With TASK, we obtain for monoclinic H1 K1 Sn1 in #11 (remark: doubtful) a hole mass (harmonic mean over directions) of 0.870 m_e. With GGA-PBEsol, we obtain for tetragonal Ag1 Ga1 Te4 Zn2 in #121 a hole mass (harmonic mean over directions) of 0.166 m_e, a shear modulus (Hill average) of 21.11 GPa, a Young's modulus (Hill average) of 55.48 GPa, an elastic constant C11 of 68.33 GPa and an elastic constant C12 of 40.71 GPa. With GGA-PBEsol, we obtain for orthorhombic Cs2 Li2 Se4 Zr1 in #21 a hole mass (harmonic mean over directions) of 0.990 m_e, a shear modulus (Hill average) of 10.81 GPa, a Young's modulus (Hill average) of 26.71 GPa, a Poisson's ratio (Hill average) of 0.235, a longitudinal speed of sound in a polycrystal of 2.757 km/s and a transverse speed of sound in a polycrystal of 1.621 km/s. Calculations on triclinic La3 S8 Y1 in #1 with GGA-PBEsol yield a hole mass (harmonic mean over directions) of 0.810 m_e. Calculations on trigonal Cs2 F6 In1 Li1 in #164 with r2SCAN+D3(BJ) (remark: doubtful) yield a hole mass (harmonic mean over directions) of 5.361 m_e. With r²SCAN, we obtain for cubic F1 Ge1 N1 Sn1 Sr6 in #216 (remark: doubtful: the gap is so narrow that the bands may be inverted) a hole mass (harmonic mean over directions) of 0.066 m_e. Calculations on SrLaLiSSe2 in Cmcm with vdW-DF-C09 yield a hole mass (harmonic mean over directions) of 0.709 m_e. With HSE, we obtain for rhombohedral ordered Ba₀.₅Sr₀.₅ICl in #160 a hole mass (harmonic mean over directions) of 1.092 m_e and a highest zone-centre vibration of the computed cell of 148.8 cm⁻¹. Calculations on trigonal F6 Mg2 Sr1 in #162 with r²SCAN (remark: doubtful) yield a hole mass (harmonic mean over directions) of 5.868 m_e. With r²SCAN, we obtain for monoclinic La1 S1 Te3 Tl2 Y1 in #6 a hole mass (harmonic mean over directions) of 0.341 m_e, a highest zone-centre vibration of the computed cell of 216.1 cm⁻¹ and an energy of mixing from LaYTl2S4 and LaYTl2Te4 in the P2/m structure of 20.78 meV/atom. With TASK, we obtain for InGaTe5 in I-4 (remark: doubtful) a hole mass (harmonic mean over directions) of 0.552 m_e. With GGA-PBEsol, we obtain for BeCd3HgTe5 in P1 a hole mass (harmonic mean over directions) of 0.186 m_e, a highest zone-centre vibration of the computed cell of 423.5 cm⁻¹ and an energy of mixing from BeCd4Te5 and BeHg4Te5 in the I-4 structure of 1.312 meV/atom.